| Formula | System | Theory | Remark | Result |
|---|---|---|---|---|
| bare C54-phase TiSi2(001) | surface Ti atom (bonded to H and 8 Si, and to Si of the adsorbate; level with the adsorbate-free surface's top heavy atom; one of 2 alike) beside intact adsorbed SiH3, adsorbed at an areal density of 0.64/nm² | PBEsol ΔSCF on r2SCAN+rVV10 geometries | its lab check passed, but had no case like this; the thin slab distorts; the surface is metastable, as it has a lower form; its calibration, in a metal, may not carry over | core-level Ti 2p3/2 binding energy (from the Fermi level, calibrated to one measured line) 453.86 eV |
| adsorbate-free Ti(0001) | surface Ti atom (bonded to 9 Ti, and to C of the adsorbate; level with the adsorbate-free surface's top heavy atom) beside reacted SiMe3(NMe2) (split into C5H14NSi (on Ti) and H (on Ti)), adsorbed at an areal density of 0.84/nm² | r2SCAN ΔSCF on r2SCAN+rVV10 geometries | its lab check passed, but had no case like this; other products may be lower | core-level Ti 2p3/2 binding energy (from the Fermi level, calibrated to one measured line) 453.67 eV; core-level Ti 2p3/2 binding-energy shift (relative to the substrate's own line) -0.06 eV; initial-state part of the Ti 2p3/2 shift (relative to the substrate's own line) 0.09 eV; final-state (screening) part of the Ti 2p3/2 shift (relative to the substrate's own line) -0.15 eV |
| hydroxylated anatase TiO2(001) slab with 4.7 terminally bound OH per nm² of surface | surface Ti atom (bonded to 5 O, and to Cl of the adsorbate; 1.6 Å below the adsorbate-free surface's top heavy atom; one of 3 alike) beside intact adsorbed ZrCl4, adsorbed at an areal density of 0.78/nm² | PBEsol ΔSCF on r2SCAN+rVV10 geometries | its lab check passed, but had no case like this; the real surface's full reconstruction is left out; its calibration, in a metal, may not carry over; less sure, as electrons probably drifted into a level that the hole pulls down; less sure for a transition metal in a compound | core-level Ti 2p3/2 binding energy (from the vacuum level of the adsorbate-free surface, calibrated to one measured line) 462.87 eV |
| bare, unpassivated (100) TiN | surface Ti atom (bonded to 5 N, and to O of the adsorbate; level with the adsorbate-free surface's top heavy atom; one of 2 alike) beside reacted BuPO3H2 (split into C4H10O3P (on Ti) and H (on Ti)), adsorbed at an areal density of 0.56/nm² | RPBE ΔSCF on r2SCAN+rVV10 geometries | its lab check passed, but had no case like this; its calibration, in a metal, may not carry over; other products may be lower | core-level Ti 2p3/2 binding energy (from the Fermi level, calibrated to one measured line) 455.22 eV |
| monoclinic ZrO2(010) between TiN(001) electrodes with 5.5 more O per nm² | Ti atom (bonded to 5 N at 1.96 to 2.19 Å and 1 Cl at 2.49 Å; bonded to the added Cl; 2.4 Å into the electrode from the electrode's outer plane) at Cl on N's site (in the electrode's outer plane) in a stack | PBEsol ΔSCF on r2SCAN geometries | atoms' shifts narrowly missed their lab check; one small model of the interface | core-level Ti 2p3/2 binding energy (from the Fermi level, calibrated to one measured line) 455.51 eV; core-level Ti 2p binding-energy shift (relative to the mean line inside the electrode without the defect) 0.02 eV; initial-state part of the Ti 2p shift (relative to the mean line inside the electrode without the defect) -0.03 eV; final-state (screening) part of the Ti 2p shift (relative to the mean line inside the electrode without the defect) 0.05 eV |
| m-HfO2(010) with TiN(001) top and bottom electrodes and 7.5 additional O atoms per nm² | Ti atom (bonded to 6 N at 1.96 to 2.34 Å; bonded to the added N; 0.3 Å into the electrode from the electrode's outer plane) at N on O's site (1.5 Å into the monoclinic HfO2(010) from the electrode's outer plane) in a stack | r2SCAN ΔSCF | atoms' shifts narrowly missed their lab check; one small model of the interface; includes a wider rearrangement of the stack | core-level Ti 2p3/2 binding energy (from the Fermi level, calibrated to one measured line) 455.20 eV; core-level Ti 2p binding-energy shift (relative to the mean line inside the electrode without the defect) 0.05 eV |